Simulation summary

Task: estimate the PBEsol result for the band of the skeletal bend at C bonded to C and three F (mixed with the symmetric C-F stretch of CF bonded to C and two F; skeletal bend at C bonded to C and two O; the highest in wavenumber of 4 such; one mode per cell) at the reacting site after the step OH* + CF3COOH → O2CCF3* + H2O on hydroxylated m-HfO2(-111) (2.3 terminal OH and 2.3 μ-OH per nm²) (in-plane cell area of 1.3 nm²) (remark: such values missed their lab check in r2SCAN+rVV10; the product may have lower forms).
Answer: harmonic vibrational frequency 703 cm^-1

Task: estimate the r2SCAN+rVV10 result for the band of the symmetric N-H stretch of NH2 bonded to Hf (one mode per cell) at the reacting site before the step N-HfCl2(NH2)* + NH3 → N-HfCl(NH2)2* + HCl (earlier: HfCl4 binds at N-H and loses Cl as HCl, then NH3 replaces the grafted group's Cl with NH2, releasing HCl) on β-Si3N4(0001) functionalized with NH2 at 6.0/nm² and NH at 6.0/nm² (in-plane cell area of 1.5 nm²) (remark: such values missed their lab check in r2SCAN+rVV10).
Answer: harmonic vibrational frequency 3441 cm^-1, Morse-corrected vibrational frequency 3282 cm^-1 and vibrational wavenumber in the harmonic approximation with hydrogen exchanged for deuterium 2488 cm^-1